Calculated properties

| Crystal | Space group | Functional | Theoretical least direct gap [eV] |
|---|---|---|---|
| Li3AlH6 | R-3 | DFT (r2SCAN) | 4.41 |